Simulation summary

Al3AsSb2 [Imm2]; PBE; density 3.982 g/cm³; mean distance to the nearest neighbour 2.560 Å; lattice constant a 4.286 Å; lattice constant b 12.85 Å; lattice constant c 6.048 Å; mean distance from the Al site to its 4 nearest neighbours 2.624 Å
cubic SrTiO3 [Pm-3m], +1% biaxial strain in the (001) plane; GW (G₀W₀@PBE); computed band gap 3.23 eV [experiment: unstrained SrTiO3 (cubic perovskite, Pm-3m): band gap 3.2 eV]
α-Ge3N4; LAK; computed smallest direct gap 2.887 eV
WVS3Se [P3m1], (0001) biaxial strain, ε = +0.8%; PBE+D3(BJ); net magnetic moment 0.14 μB per atom
Ga8Se5S3 [P3m1]; LDA (remark: doubtful: it includes the strain energy of another functional's geometry); formation energy -0.65 eV per atom
L12 PdAu3 [Pm-3m]; WC (remark: doubtful); mean Fermi velocity 9.122 10⁵ m/s
NbW2Ga6 [C222]; PET-MAD-S 1.6 (machine-learned potential); lowest optical phonon at the zone centre (negative if imaginary) -30.65 cm⁻¹
rhombohedral RbGeI3, (10-10) biaxial strain, ε = +3%; rSCAN; mean in-plane stress, positive in tension 0.338 GPa
Zn3CdS2SeTe [Cm], (001) biaxial strain, ε = +1%; r2SCAN; lattice constant a 13.52 Å; lattice constant b 8.203 Å; lattice constant c 9.711 Å; density 4.970 g/cm³; mean distance to the nearest neighbour 2.436 Å; shortest distance from Te to its first shell of neighbours 2.585 Å
CoNiCu2 [P3m1], -3% (0001) biaxial strain, out-of-plane dimension fixed; PBE; mean distance to the nearest neighbour 2.439 Å; shortest distance from Ni to its first shell of neighbours 2.439 Å; longest distance from Ni to its first shell of neighbours 2.530 Å
Hf3B2 [P63/mmc]; r2SCAN+SOC (remark: doubtful: it includes the strain energy of another functional's geometry); formation energy -0.35 eV per atom
In2PCl [R-3m]; PET-OMAD-S (machine-learned potential) (remark: without LO-TO splitting); highest zone-center phonon frequency 240 cm⁻¹